Simulation summary

At the r²SCAN level, tetragonal TcCo4Sn6 (I-42m) shows a shear elastic modulus of 57 GPa and a Young's modulus of elasticity of 146 GPa.

According to r2SCAN+U, cubic GdCu3Fe4O12 (Im-3) has a compression modulus of 209 GPa.